BaPt2P3 (P21/c), S on P's site, site 4e at 0.07 0.12 0.57, in the growth that favours it most / r2SCAN with HSE06 band edges / E<sub>form</sub> (E<sub>F</sub> at midgap) 1.11 eV
CaMg<sub>3</sub>SiN<sub>4</sub> (I4<sub>1</sub>/a, no. 88), La-for-Ca substitution (La<sub>Ca</sub>), at the chemical potential limit most favorable to the defect / r2SCAN with HSE06 band edges (remark: further charges may be stable) / E<sub>form</sub> (E<sub>F</sub> at midgap) -0.64 eV